DFT results

| Compound | Space group | System | Method | Work function [eV] |
|---|---|---|---|---|
| YAl2Si2 | P-3m1, #164 | (10-13) surface | DFT (r2SCAN) | 4.2 |
| LiAu3Ga3 | R-3, #148 | (11-20) surface | DFT (r2SCAN) | 3.7 |
| SrMg4Ag | Cmcm, #63 | (010) surface | DFT (r2SCAN) | 3.5 |
| Sc5Ru3 | P6_3/mcm, #193 | (11-22) surface | DFT (r2SCAN) | 3.5 |